First-principles data

Compound	Space group	Theory	Mean free path of electrons at 300 K in r2SCAN [nm]
tetragonal intermetallic LuPd2Au	No. 139	phonons alone in r²SCAN, at 300 K	28.3
tetragonal rubidium platinum germanide (RbPt4Ge3)	No. 123	phonons alone in r²SCAN, at 300 K	7.5
half-Heusler LiAuSb	-	phonons alone in r²SCAN, at 300 K	9.7
Ti2CrFe4Be	P4/mmm	phonons alone in r²SCAN, at 300 K	20.5
Pd5TlP	P4/mmm	phonons alone in r²SCAN, at 300 K	26.2
L10 NiZn	-	phonons alone in r²SCAN, at 300 K	28.1
cubic hafnium arsenide (HfAs)	No. 225	phonons alone in r²SCAN, at 300 K	2.4
tetragonal ThCoBN	No. 129	phonons alone in r²SCAN, at 300 K	7.5
cubic intermetallic PtBi2	No. 225	phonons alone in r²SCAN, at 300 K	13.3
orthorhombic intermetallic ZrZnInAl	No. 47	phonons alone in r²SCAN, at 300 K	21.7
tetragonal lanthanum platinum silicide (LaPtSi)	No. 109	phonons alone in r²SCAN, at 300 K	2.2
PdHg2	P4/mmm	phonons alone in r²SCAN, at 300 K	9.8
orthorhombic intermetallic La2Ni2Zn	No. 71	phonons alone in r²SCAN, at 300 K	2.5
NaCl-type InAs	-	phonons alone in r²SCAN, at 300 K	3.2
hexagonal intermetallic ThGa2	No. 191	phonons alone in r²SCAN, at 300 K	17.6
hexagonal yttrium copper silicide (YCuSi)	No. 194	phonons alone in r²SCAN, at 300 K	8.5